Task: estimate the DFT (PBE) result for Li2InPb in Fm-3m (remark: doubtful).
Answer: density of states within about 0.2 eV of the Fermi level 0.393 states/eV per atom and mean Fermi velocity 10.46 10⁵ m/s

Task: estimate the r2SCAN meta-GGA result for W2TeO9 in P4/mmm (biaxially strained by +1% in the (001) plane).
Answer: calculated band gap 0.37 eV

Task: estimate the DFT (PBE) result for ordered Ge0.5Si0.5O2 in P1 (ordered P1 structure with 50% unlike-atom pairs) (remark: doubtful: the cells may differ in a second way, such as a distortion that only some of them made, so their differences needn't come from the stated change).
Answer: formation energy -2.19 eV/atom

Task: estimate the HSE03 result for ordered Sc0.5Al0.5N in P4/mmm.
Answer: calculated band gap 1.60 eV

Task: estimate the DFT (PBEsol) result for zinc-blende cadmium sulphide in F-43m (uniaxial strain ε = -1% along [001]).
Answer: energy relative to the unstrained cell 0.217 meV/atom and uniaxial stress, positive in tension -0.265 GPa

Q: What does RPBE+U give for Mn2PCl in P3m1 (spins alternating (11-20) planes)?
A: The calculated band gap is 0.00 eV.

Task: estimate the DFT (PBE) result for iron digermanide in Fmmm (at p = 5 GPa).
Answer: magnetic moment 0.00 μB/atom

Q: What does AM05 give for CuAu-ordered In0.5Ga0.5Sb (uniaxial strain ε = +2% along [110])?
A: The lowest optical phonon at the zone centre (negative if imaginary) is 45.73 cm⁻¹.